{"compound": "Rh2HfLi", "space_group": "Fm-3m, #225", "method": "DFT-r2SCAN", "flat-surface solar absorptance [%]": 39, "LSPR quality factor −ε′/ε″ (λ = 633 nm)": 0.71, "R at 633 nm [%]": 64, "visible light transmittance of a film 10 nm thick [%]": 40, "reflectivity difference ΔR between polarisations at λ = 633 nm [points]": 0, "ωp,mid/ωp,max (principal values)": 1}
{"compound": "Hg2Hf3B4", "space_group": "P-3m1, #164", "method": "r2SCAN+rVV10", "flat-surface solar absorptance [%]": 41, "LSPR quality factor −ε′/ε″ (λ = 1064 nm)": 0.21, "R at 1064 nm [%]": 69, "visible light transmittance of a film 10 nm thick [%]": 19, "reflectivity difference ΔR between polarisations at λ = 1064 nm [points]": 16}